First-principles data

crystal & space group & system & method & principal ¹⁷O hyperfine value (smallest in size) [MHz] & principal ¹⁷O hyperfine value (middle in size) [MHz] & principal ¹⁷O hyperfine value (largest in size) [MHz] & core-polarization part of the isotropic ¹⁷O hyperfine coupling [MHz] \\
\hline
monoclinic hafnia & P2$_{1}$/c, monoclinic & Nb substitutional on Hf complexed with a Si substitutional on Hf (Nb$_{\mathrm{Hf}}$–Si$_{\mathrm{Hf}}$), charge 0, spin 1/2, about C1 symmetry, nucleus: O with 2 Hf at 2.04 to 2.10 Å and 1 Nb at 2.07 Å, 2.07 Å from the atom with the most spin & HSE06 hybrid DFT & -3.48 & 6.05 & 7.70 & 1.22 \\
sapphire (aluminum oxide) & - & Y substitutional on Al complexed with a vacancy on the O sublattice (Y$_{\mathrm{Al}}$–V$_{\mathrm{O}}$), charge +1, spin 1/2, about C1 symmetry, nucleus: O with 4 Al at 1.87 to 1.96 Å, 3.29 Å from the atom with the most spin & HSE06 hybrid DFT & -25.4 & -25.5 & -43.3 & 4.21 \\